DFT results

Calculations on the deprotonation of [Au(CH₃N₅)(OH)(H₂O)₂]²⁺ in water to give [Au(CH₃N₅)(OH)₂(H₂O)]⁺ and H⁺ (ligand, in any protonation state: 5-aminotetrazolate) with ωB97M-V/C-PCM//B3LYP-D4 with no outer waters and a literature proton hydration energy (remark: the same calculation in ωB97M-V/SMD missed its lab check) yield an acid dissociation constant (pKa) at 25 °C of -15.3.